Calculated properties

| Formula | Space group | Functional | Remark | Result |
|---|---|---|---|---|
| orthorhombic As1 Ga3 N1 P1 | Imm2, no. 44 | DFT (PBEsol) | - | Voigt–Reuss–Hill shear modulus 54.03 GPa; VRH-averaged elastic modulus E 136.8 GPa; Hill-averaged Poisson ratio 0.266; calculated Vickers hardness (empirical relation) 8.159 GPa; v<sub>L</sub> (polycrystal) 5.720 km/s; transverse acoustic velocity v<sub>T</sub> in polycrystalline form 3.228 km/s |
| trigonal Ag1 Sc1 Se2 | P-3m1, no. 164 | DFT (PBEsol) | - | Voigt–Reuss–Hill shear modulus 25.36 GPa; VRH-averaged elastic modulus E 68.45 GPa; elastic tensor component C<sub>11</sub> 114.5 GPa; elastic tensor component C<sub>12</sub> 54.28 GPa; elastic tensor component C<sub>13</sub> 55.69 GPa; elastic tensor component C<sub>33</sub> 121.4 GPa |
| trigonal O1 Ti1 Zr1 | P3m1, no. 156 | MACE-MPA-0 (machine-learned potential) | - | Voigt–Reuss–Hill shear modulus 75.99 GPa; VRH-averaged elastic modulus E 200.6 GPa; elastic tensor component C<sub>11</sub> 289.2 GPa; elastic tensor component C<sub>12</sub> 116.6 GPa; elastic tensor component C<sub>13</sub> 143.4 GPa; elastic tensor component C<sub>33</sub> 290.6 GPa |
| tetragonal Cr1 Fe4 Ir4 | I4/mmm, no. 139 | MACE-MPA-0 (machine-learned potential) | - | Voigt–Reuss–Hill shear modulus 110.8 GPa; VRH-averaged elastic modulus E 281.0 GPa; elastic tensor component C<sub>11</sub> 336.7 GPa; elastic tensor component C<sub>12</sub> 104.4 GPa; elastic tensor component C<sub>13</sub> 156.3 GPa; elastic tensor component C<sub>33</sub> 316.1 GPa |
| monoclinic Cu2 In2 S4 Se1 Zn1 | Cm, no. 8 | DFT (PBEsol) | - | Voigt–Reuss–Hill shear modulus 26.83 GPa; VRH-averaged elastic modulus E 71.72 GPa; maximum phonon frequency at Γ (simulation cell) 329.1 cm⁻¹; enthalpy of mixing ΔH<sub>mix</sub> from the Cm end members Cu<sub>2</sub>ZnIn<sub>2</sub>Se<sub>5</sub> and Cu<sub>2</sub>ZnIn<sub>2</sub>S<sub>5</sub> 5.566 meV/atom; Hill-averaged Poisson ratio 0.337; v<sub>L</sub> (polycrystal) 4.687 km/s |
| orthorhombic B3 N1 Ti3 | Cmcm, no. 63 | PET-MAD-S 1.6 (machine-learned potential) | - | Voigt–Reuss–Hill shear modulus 180.5 GPa; VRH-averaged elastic modulus E 416.6 GPa; Hill-averaged Poisson ratio 0.154; v<sub>L</sub> (polycrystal) 9.604 km/s; transverse acoustic velocity v<sub>T</sub> in polycrystalline form 6.141 km/s; Debye characteristic temperature from elastic data 951.2 K |
| Pd5Au | C2/m | EAM (force field) | - | Voigt–Reuss–Hill shear modulus 43.11 GPa; VRH-averaged elastic modulus E 120.0 GPa; Hill-averaged Poisson ratio 0.392; v<sub>L</sub> (polycrystal) 4.257 km/s; transverse acoustic velocity v<sub>T</sub> in polycrystalline form 1.795 km/s; Debye characteristic temperature from elastic data 244.6 K |
| orthorhombic Mo10 Ta4 Ti1 W1 | Cmmm, no. 65 | EAM (force field) | - | Voigt–Reuss–Hill shear modulus 101.6 GPa; VRH-averaged elastic modulus E 267.0 GPa; maximum phonon frequency at Γ (simulation cell) 286.2 cm⁻¹; enthalpy of mixing ΔH<sub>mix</sub> from the I4/mmm end members Ta<sub>2</sub>TiMo<sub>5</sub> and Ta<sub>2</sub>WMo<sub>5</sub> -2.294 meV/atom; Hill-averaged Poisson ratio 0.314; v<sub>L</sub> (polycrystal) 5.536 km/s |
| trigonal Cr1 Nb1 Os12 W2 | P3m1, no. 156 | MACE-MPA-0 (machine-learned potential) | - | Voigt–Reuss–Hill shear modulus 199.4 GPa; VRH-averaged elastic modulus E 507.2 GPa; maximum phonon frequency at Γ (simulation cell) 220.0 cm⁻¹; enthalpy of mixing ΔH<sub>mix</sub> from the P-3m1 end members NbWOs<sub>6</sub> and CrWOs<sub>6</sub> 11.62 meV/atom; Hill-averaged Poisson ratio 0.272; v<sub>L</sub> (polycrystal) 5.673 km/s |
| orthorhombic Cs3 S2 Se2 Ta1 | Fmm2, no. 42 | r2SCAN meta-GGA | - | Voigt–Reuss–Hill shear modulus 5.73 GPa; VRH-averaged elastic modulus E 15.27 GPa; Hill-averaged Poisson ratio 0.333; v<sub>L</sub> (polycrystal) 2.332 km/s; transverse acoustic velocity v<sub>T</sub> in polycrystalline form 1.167 km/s; Debye characteristic temperature from elastic data 114.4 K |
| tetragonal Mg1 Rh1 Zn1 | I4/mmm, no. 139 | PET-OMat-S (machine-learned potential) | - | Voigt–Reuss–Hill shear modulus 20.06 GPa; VRH-averaged elastic modulus E 55.74 GPa; elastic tensor component C<sub>11</sub> 104.3 GPa; elastic tensor component C<sub>12</sub> 74.79 GPa; elastic tensor component C<sub>13</sub> 65.54 GPa; elastic tensor component C<sub>33</sub> 140.5 GPa |
| monoclinic Cd2 Hg1 Se2 Te2 Zn1 | Cm, no. 8 | Stillinger-Weber (force field) | - | Voigt–Reuss–Hill shear modulus 20.67 GPa; VRH-averaged elastic modulus E 54.40 GPa; maximum phonon frequency at Γ (simulation cell) 290.4 cm⁻¹; enthalpy of mixing ΔH<sub>mix</sub> from the R3m end members CdZnSeTe and CdHgSeTe -0.532 meV/atom; Hill-averaged Poisson ratio 0.316; v<sub>L</sub> (polycrystal) 3.467 km/s |
| monoclinic Bi1 Pt16 Sb1 | C2/m, no. 12 | PET-OMat-S (machine-learned potential) | - | Voigt–Reuss–Hill shear modulus 21.79 GPa; VRH-averaged elastic modulus E 63.15 GPa; maximum phonon frequency at Γ (simulation cell) 170.1 cm⁻¹; enthalpy of mixing ΔH<sub>mix</sub> from the I4/mmm end members Pt<sub>8</sub>Sb and Pt<sub>8</sub>Bi 1.108 meV/atom; Hill-averaged Poisson ratio 0.449; v<sub>L</sub> (polycrystal) 3.474 km/s |
| tetragonal Hf1 Se4 | P4/mcc, no. 124 | PET-OMAD-S (machine-learned potential) | - | Voigt–Reuss–Hill shear modulus 36.01 GPa; VRH-averaged elastic modulus E 84.21 GPa; elastic tensor component C<sub>11</sub> 113.0 GPa; elastic tensor component C<sub>12</sub> 20.12 GPa; elastic tensor component C<sub>13</sub> 2.06 GPa; elastic tensor component C<sub>33</sub> 109.0 GPa |
| monoclinic ordered InP<sub>0.5</sub>Sb<sub>0.5</sub> | C2, no. 5 | DFT (PBEsol) | - | Voigt–Reuss–Hill shear modulus 24.40 GPa; VRH-averaged elastic modulus E 63.39 GPa; Hill-averaged Poisson ratio 0.299; calculated Vickers hardness (empirical relation) 3.684 GPa; v<sub>L</sub> (polycrystal) 3.987 km/s; transverse acoustic velocity v<sub>T</sub> in polycrystalline form 2.135 km/s |
| double perovskite LiLa<sub>2</sub>NbO<sub>6</sub> | - | DFT (PBEsol) | - | Voigt–Reuss–Hill shear modulus 55.17 GPa; VRH-averaged elastic modulus E 140.4 GPa; Hill-averaged Poisson ratio 0.273; v<sub>L</sub> (polycrystal) 5.331 km/s; transverse acoustic velocity v<sub>T</sub> in polycrystalline form 2.980 km/s |
| KAgZrF6 | P312 | DFT (PBEsol) | - | Voigt–Reuss–Hill shear modulus 7.54 GPa; VRH-averaged elastic modulus E 20.28 GPa; elastic tensor component C<sub>11</sub> 41.63 GPa; elastic tensor component C<sub>12</sub> 28.82 GPa |
| LiFeSn2O6 | C2/c | PET-OMat-S (machine-learned potential) | not the ground state | Voigt–Reuss–Hill shear modulus 39.92 GPa; VRH-averaged elastic modulus E 105.6 GPa; Hill-averaged Poisson ratio 0.322; v<sub>L</sub> (polycrystal) 5.395 km/s; transverse acoustic velocity v<sub>T</sub> in polycrystalline form 2.764 km/s; Debye characteristic temperature from elastic data 396.2 K |
| cubic Ni4 O8 Si1 Sn1 | F-43m, no. 216 | MACE-MPA-0 (machine-learned potential) | - | Voigt–Reuss–Hill shear modulus 71.29 GPa; VRH-averaged elastic modulus E 189.1 GPa; maximum phonon frequency at Γ (simulation cell) 734.6 cm⁻¹; enthalpy of mixing ΔH<sub>mix</sub> from the Fd-3m end members Ni<sub>2</sub>SiO<sub>4</sub> and Ni<sub>2</sub>SnO<sub>4</sub> 25.32 meV/atom; Hill-averaged Poisson ratio 0.326; v<sub>L</sub> (polycrystal) 6.971 km/s |
| VCu3O6 | Cmc21 | DFT (PBEsol) | - | Voigt–Reuss–Hill shear modulus 27.64 GPa; VRH-averaged elastic modulus E 70.11 GPa; maximum spin magnetic moment on a single atom 0.550 μB; Hill-averaged Poisson ratio 0.268; v<sub>L</sub> (polycrystal) 4.417 km/s; transverse acoustic velocity v<sub>T</sub> in polycrystalline form 2.486 km/s |
| tetragonal Mn3 Ni2 Re3 Si8 Y4 | I-42m, no. 121 | SevenNet-l3i5 (machine-learned potential) | - | Voigt–Reuss–Hill shear modulus 52.66 GPa; VRH-averaged elastic modulus E 140.0 GPa; maximum phonon frequency at Γ (simulation cell) 405.3 cm⁻¹; enthalpy of mixing ΔH<sub>mix</sub> from the P-4m2 end members Y<sub>2</sub>Mn<sub>3</sub>NiSi<sub>4</sub> and Y<sub>2</sub>Re<sub>3</sub>NiSi<sub>4</sub> 4.805 meV/atom; Hill-averaged Poisson ratio 0.329; v<sub>L</sub> (polycrystal) 5.343 km/s |
| monoclinic Ag2 Se5 Sr2 Zr1 | C2/m, no. 12 | SevenNet-0+D3(BJ) (machine-learned potential) | - | Voigt–Reuss–Hill shear modulus 18.19 GPa; VRH-averaged elastic modulus E 48.96 GPa; maximum phonon frequency at Γ (simulation cell) 191.0 cm⁻¹; Hill-averaged Poisson ratio 0.346; v<sub>L</sub> (polycrystal) 3.616 km/s; transverse acoustic velocity v<sub>T</sub> in polycrystalline form 1.756 km/s |
| orthorhombic Cu2 S2 Se1 Sn1 | Cmc2<sub>1</sub>, no. 36 | PET-OMat-S (machine-learned potential) | - | Voigt–Reuss–Hill shear modulus 23.51 GPa; VRH-averaged elastic modulus E 62.50 GPa; Hill-averaged Poisson ratio 0.329; v<sub>L</sub> (polycrystal) 4.302 km/s; transverse acoustic velocity v<sub>T</sub> in polycrystalline form 2.170 km/s; Debye characteristic temperature from elastic data 260.3 K |
| Co2PtNi2 | I4/mmm | EAM (force field) | - | Voigt–Reuss–Hill shear modulus 57.62 GPa; VRH-averaged elastic modulus E 156.5 GPa; elastic tensor component C<sub>11</sub> 279.1 GPa; elastic tensor component C<sub>12</sub> 119.6 GPa; elastic tensor component C<sub>13</sub> 166.9 GPa; elastic tensor component C<sub>33</sub> 198.3 GPa |